| Compound | Space group | Theory | Shear modulus [GPa] | Young's modulus [GPa] |
|---|---|---|---|---|
| CaMn2Fe14O24 (calcium manganese iron oxide) | #8 | r²SCAN+U | 69 | 180 |
| Zr12Ti3MnRu8O4 | R-3m | r2SCAN meta-GGA | 85 | 222 |
| Mg5Cd2Fe2S10 (magnesium cadmium iron sulfide) | #164 | r²SCAN+rVV10 | 28 | 73 |
| Ba2IrO5 (barium iridium oxide) | #62 | r2SCAN meta-GGA | 48 | 123 |
| Mn2InGaAl2Te6Se2 | #6 | r²SCAN+rVV10 | 17 | 43 |
| rock-salt ThC | #225 | DFT (PBEsol) | 74 | 190 |
| CsCl-type TiTc | - | r2SCAN meta-GGA | 72.8 | 196 |
| Co-Zn compound Co7Zn | #225 | r2SCAN meta-GGA | 67 | 180 |
| Co2As2O7 | #9 | r²SCAN+U | 44 | 116 |
| MgNb2B2 | P4/mbm | r2SCAN meta-GGA | 133.7 | 322 |
| BaBeB5 (barium beryllium boride) | #99 | r2SCAN meta-GGA | 97 | 229 |
| Cs3AuPb2Sn2 | Pmmn | r²SCAN+rVV10 | 7 | 19 |
| Na3MoF6 (sodium molybdenum fluoride) | #14 | r2SCAN meta-GGA | 21 | 56 |
| Al3O5H | C2/c | r2SCAN meta-GGA | 166 | 405 |
| U-Co-Ir compound U2CoIr3 | #194 | r2SCAN meta-GGA | 61 | 165 |
| RbCuHfS3 (rubidium copper hafnium sulfide) | #63 | r2SCAN meta-GGA | 30 | 73 |
| Li8V5S14 (lithium vanadium sulfide) | #11 | r2SCAN meta-GGA | 31 | 78 |
| Ti3MnC4 (titanium manganese carbide) | #221 | r2SCAN meta-GGA | 181 | 436 |
| wurtzite CdO | #186 | r2SCAN meta-GGA | 15 | 44 |
| Na4Fe3AlO8 | P1 | r²SCAN+U | 32 | 84 |
| Ti-Au compound TiAu4 | #87 | r2SCAN meta-GGA | 44 | 121 |
| Hf-Ti-Co-Pd compound Hf3Ti2Co2Pd13 | #12 | r2SCAN meta-GGA | 79 | 207 |
| WSiO4 | #88 | r²SCAN+U | 146 | 377 |
| Ge2TcO6 | #1 | r2SCAN meta-GGA | 122 | 312 |